Calculated properties

At the rev-vdW-DF2 level, a bilayer of GaSe-type GaInS2 (S-In-Ga-S from the bottom) on HfSe2 in AbC BccB stacking (stacking listed bottom to top, anions in uppercase, layers strained to a common in-plane lattice constant) (remark: not checked against measurements) shows an electrostatic potential offset between vacuum plateaus (top minus bottom) of 273.2 mV, an interlayer shear phonon frequency with the layers treated as rigid of 11.3 cm^-1 and a layer-breathing mode (LBM) frequency for rigid layers of 28.1 cm^-1.